Computed values

- C on O's site with added H near the interface of amorphous HfO2 on amorphous InGaZnO4, 1.0 Å into the amorphous InGaZnO4 from interface 2: r2SCAN (remark: one site in one model; the passivant doesn't stay bonded at the defect; includes a wider rearrangement of the stack; not checked against measurements) energy released on binding a free H atom, with the defect in charge state +4 both before and after 1.86 eV
- nitrogen substituting for oxygen together with added hydrogen near the amorphous SiO2/amorphous InGaZnO4 interface, within non-crystalline InGaZnO4, 1.3 Å from interface no. 1: HISS (remark: one site in one model; not checked against measurements) energy released on binding a free H atom, with the defect in charge state 0 both before and after 4.70 eV, energy gain on capture of a free H atom (positive if bound), Fermi level at the a-InGaZnO4 conduction band minimum 3.98 eV
- an O vacancy with added H near the interface of SiO2 on the polar faces of 4H-SiC, 3.1 Å into the amorphous SiO2 from interface 1, the Si face, (0001), of 4H-SiC against SiO2: HSE06 (remark: one site in one model; the passivant doesn't stay bonded at the defect; not checked against measurements) energy released on binding a free H atom, with the defect in charge state +2 both before and after 2.01 eV
- V_S–H complex near the a-HfO2/1L-MoS2 interface, interface 1, 1.5 Å deep in the monolayer MoS2: r2SCAN+rVV10 (remark: one site in one model; a nearby site is lower; a lower state of another sort isn't counted; a broken-symmetry spin state; the passivant doesn't stay bonded at the defect; its depth differs with its charge; not checked against measurements) energy released on binding a free H atom, with the defect in charge state -1 both before and after 3.05 eV, energy to remove the bound H as a free atom, with E_F at the CBM of monolayer MoS2 3.05 eV